First-principles data

compound & space group & functional & incompressibility [GPa] \\
\hline
Ca6IrZn & Amm2 & r2SCAN & 26 \\
TiCoIrGa & F-43m & r2SCAN & 209 \\
CoSc6Br10 & P-1 & r2SCAN+rVV10 & 29 \\
CuCd2(PO4)2 & P-1 & r2SCAN & 83 \\
ZrIr & Pnma & r2SCAN & 187 \\
Sc2Si9B36C & Cm & r2SCAN & 173 \\
NaPuW2O8 & I-4 & r2SCAN & 76 \\
BaSrZn & I4mm & r2SCAN & 16 \\
SrSc4Si5O17 & P2_1/m & r2SCAN & 136 \\
Cs2KFeF6 & Fm-3m & r2SCAN+U & 40 \\
Ba(SCN)Cl·H2O & Pnma & r2SCAN+rVV10 & 29 \\
LaCuIn2 & I4/mmm & r2SCAN & 61 \\
Mg3Rh2Sn2 & R-3m & r2SCAN & 97 \\
CuZr5S10 & P1 & r2SCAN & 43 \\
C13H22B2N2Zn & P-1 & r2SCAN+rVV10 & 12 \\
AgAlCr4Se8 & F-43m & r2SCAN & 76 \\
ScZr2AuN & P4/mmm & r2SCAN & 158 \\
CrI2 & Cmc21 & r2SCAN+U+rVV10 & 18 \\
Ti6FeS2 & P-62m & r2SCAN & 146 \\
NdPdGa & Pnma & r2SCAN & 93 \\
CaCuAs & P-6m2 & r2SCAN & 71 \\
TaVGeC & P-6m2 & r2SCAN & 206 \\
Mg6GeO8 & Fm-3m & r2SCAN & 151 \\
Cs2TiGe3O9 & P6_3/m & r2SCAN & 71 \\